According to PBEsol on r²SCAN+rVV10 geometries, anatase TiO2 with 1 Zn for Ti and 2 interstitial H in 8 formula units (lowest arrangement found, stress-free, space group P1, the ideal anatase cell's axes a ≤ b) (remark: not checked against measurements) has a mean Born effective charge of O along a of -3.03 e, a mean Born effective charge of O along b of -3.04 e, a mean Born effective charge of O along c of -2.48 e, a mean Born effective charge of H along a of 0.82 e, a mean Born effective charge of H along b of 0.84 e and a mean Born effective charge of H along c of 0.40 e.
According to PBEsol on r²SCAN+rVV10 geometries, the perovskite polymorph of BaTiO3 ((001) film at 0% biaxial strain, space group R3m, pseudocubic axes a ≤ b) (remark: not checked against measurements) has a mean Born effective charge of O along a of -3.00 e, a mean Born effective charge of O along b of -3.00 e and a mean Born effective charge of O along c of -3.00 e.
According to PBEsol on r²SCAN+rVV10 geometries, a rutile TiO2 supercell (16 formula units) containing 1 oxygen vacancy and 2 Al substituting for Ti (lowest arrangement found, (110) film at 0% biaxial strain, space group Fmm2, the ideal rutile cell's axes a ≤ b) (remark: not checked against measurements; for one orientation of the dopants) has a mean Born effective charge of O along a of -2.73 e, a mean Born effective charge of O along b of -2.73 e and a mean Born effective charge of O along c of -3.44 e.
At the PBEsol on r²SCAN+rVV10 geometries level, the perovskite polymorph of LaAlO3 ((001) film at +2% biaxial strain, space group Imma, pseudocubic axes a ≤ b) (remark: not checked against measurements) shows a mean Born effective charge of O along a of -2.48 e, a mean Born effective charge of O along b of -2.48 e and a mean Born effective charge of O along c of -2.40 e.
At the PBEsol on r²SCAN+rVV10 geometries level, TiO2 in the anatase structure with Ti-site substitution of 4 Ge per 8 f.u. (one quasi-random cell, stress-free, space group P2221, the ideal anatase cell's axes a ≤ b) (remark: not checked against measurements) shows a mean Born effective charge of O along a of -2.58 e, a mean Born effective charge of O along b of -2.58 e and a mean Born effective charge of O along c of -2.37 e.
According to PBEsol on r²SCAN+rVV10 geometries, rutile TiO2 with 1 Al_Ti and 1 H_i per 8-f.u. cell (lowest arrangement found, (110) film clamped to the lattice of MoO2, space group P1, the ideal rutile cell's axes a ≤ b) (remark: not checked against measurements) has a mean Born effective charge of O along a of -2.47 e, a mean Born effective charge of O along b of -2.58 e, a mean Born effective charge of O along c of -3.26 e, a mean Born effective charge of H along a of 0.67 e, a mean Born effective charge of H along b of 0.71 e and a mean Born effective charge of H along c of 0.47 e.
According to PBEsol on r²SCAN+rVV10 geometries, rutile TiO2 with 1 Al_Ti and 1 H_i per 8-f.u. cell (lowest arrangement found, (110) film clamped to the lattice of IrO2, space group P1, the ideal rutile cell's axes a ≤ b) (remark: not checked against measurements) has a mean Born effective charge of O along a of -2.82 e, a mean Born effective charge of O along b of -2.87 e, a mean Born effective charge of O along c of -2.96 e, a mean Born effective charge of H along a of 0.70 e, a mean Born effective charge of H along b of 0.60 e and a mean Born effective charge of H along c of 0.47 e.
At the PBEsol on r²SCAN+rVV10 geometries level, the perovskite polymorph of BaSnO3 ((001) film at -3% biaxial strain, space group I4/mcm, pseudocubic axes a ≤ b) (remark: not checked against measurements) shows a mean Born effective charge of O along a of -2.38 e, a mean Born effective charge of O along b of -2.38 e and a mean Born effective charge of O along c of -2.43 e.